DFT results

We ran HSE06@PBE on Pb5Se4Te (space group C2/m) and found that its calculated lowest direct band-gap energy E_dir is 0.661 eV.

We ran HSE06@PBE on lutetium niobium oxide (LuNbO4) (space group P21) and found that its calculated E_gap is 4.91 eV.